Calculated properties

MnTi2Te6 (C2/m, no. 12) by r²SCAN+rVV10 => theoretical band gap 0.00 eV
Ru2FeGa (Fm-3m, no. 225) by DFT-r2SCAN => theoretical band gap 0.00 eV